Simulation summary

rev-vdW-DF2 predicts that SiFI adsorbed on Si-terminated CoSi2(111) has a shortest bond from adsorbate Si to surface Co of 2.20 Å, a shortest bond from adsorbate Si to surface Si of 2.38 Å, a F-Si bond length within the adsorbate of 1.62 Å and a Si-I bond length within the adsorbate of 2.48 Å.

rev-vdW-DF2 gives SiCl₂ adsorbed on (100)-oriented, Co/Si-terminated CoSi after prior adsorption of 10.2 O atoms per nm² (1.17 nm² cell) (remark: the surface itself rearranges; the layer rearranges into a lower form than its reference; the layer has a lower arrangement that the search missed; may include a further rebuilding of the surface) a shortest bond from adsorbate Si to surface Co of 2.21 Å, a shortest bond from adsorbate Si to surface Si of 2.66 Å and a longest Cl-Si bond length within the adsorbate of 2.10 Å.